DFT results

r²SCAN predicts that tetragonal Fe3Co7 (P4/mmm) has a crystal density of 8.58 g cm⁻³, a ΔE vs. competing phases of 12 meV/atom, an E_coh per atom of 4.83 eV atom⁻¹ and an electronic density of states at the Fermi level N(E_F) of 0.78 per eV per atom.

r2SCAN+U predicts that tetragonal Ti15SiO32 (I-4m2) has an E_f of -3.27 eV atom⁻¹.

r2SCAN+U gives monoclinic TaMoO5 (C2/c) a shear elastic modulus of 92 GPa and an elastic modulus of 240 GPa.

r²SCAN predicts that W2N3 (Cm) has a shear elastic modulus of 197 GPa and an elastic modulus of 481 GPa.

GGA-PBEsol predicts that BaSrSiO4 (P212121) has a volume of 14.5 Å3/atom.

RPBE gives the (0001) surface of RhCu3H (P3m1) a RPBE adsorption energy of O of 0.67 eV, a RPBE adsorption energy of CH of 1.91 eV and a RPBE adsorption energy difference ΔE_O − ΔE_CH of -1.24 eV.

an estimate of Ce³⁺'s light (r2SCAN+U ΔSCF and a learned potential's force constants, scaled to measurement) predicts that monoclinic SrAlSiN3 (Cc) has an estimated photon energy of 5d → 4f emission from trivalent cerium of 2.34 eV.

r²SCAN gives a (0001) slab of triclinic Ti3B20O6N20 (P1) a surface energy γ of 0.06 J/m^2.

r2SCAN+U gives CuSiO3 (P2/m) a shear elastic modulus of 25 GPa and an elastic modulus of 63 GPa.

r²SCAN predicts that a (111) slab of L12 Co3Pt (slab: large) has a r2SCAN-calculated oxygen adsorption energy ΔE_O of -0.32 eV.

the study of doping limits (r2SCAN+rVV10, against HSE06's band edges) predicts that rhombohedral ordered Mg0.25Cd0.25Zn0.5Se (R3m) has an n-type pinning energy below the CBM of -0.26 eV.

r2SCAN+rVV10 gives triclinic Ge5NbOF15 (P1) a self-trapping energy E_ST of a hole of 1.48 eV and a self-trapped hole level depth of 3.27 eV.